Simulation summary

SevenNet-0+D3(BJ) (machine-learned potential) predicts that a 2D sheet of H₂Mg₄O₅ [P-3m1] (2 layers) has a cleavage energy of 0.58 J/m2.
r²SCAN predicts that the (001) surface of tetragonal CsO2 [I4/mmm] (17.9 Å film) has a near-Fermi-level density of states (DOS, window half-width ≈ 0.2 eV) of 2.203 states/eV per atom.
GGA-PBE gives a (010) film of TiRe (about 9 Å thick ({110} on the underlying cubic axes), with Hf for the outermost Ti) a ⟨d_NN⟩ of 2.651 Å, a height difference Δz between the highest and lowest atoms of 7.466 Å and a substituent–host NN distance in the slab of 2.704 Å.
PW91 gives Nb2AsP [Imm2] (remark: doubtful) a near-Fermi-level density of states (DOS, window half-width ≈ 0.2 eV) of 0.178 states/eV per atom and an average Fermi velocity of 3.064 10⁵ m/s.
GGA-PBEsol gives a (010)-oriented surface of Sb₄SeTe₅ [Cm] (4.2 Å film) an ionization energy of 4.85 eV.
GGA-PBE predicts that Pᵢ⁰ in As₂Ga₆PSb₃ [Pm] (24-atom cell) has a max. displacement of host atoms of 1.117 Å.
MACE-MPA-0 (machine-learned potential) gives a (110)-oriented surface of Au₂Ti [I4/mmm] (4.8 Å film) a γ_surf of 1.00 J/m2.
r²SCAN predicts that Ge(Si) (next to 2 Co, 2 Ni and 6 Si) in CoNiSi₄ [P4/nmm] (1 in 32) has a ΔE_sub of 0.74 eV.